Computed values

| crystal | theory | remark | thermochemical threshold at 0 K [eV] |
|---|---|---|---|
| gas-phase ion-pair formation e⁻ + S(OH)(OiPr) → S(OiPr)⁺ + OH⁻ + e⁻ | PBE0-D3(BJ)//ωB97X-D3(BJ) | not checked against measurements | 9.80 |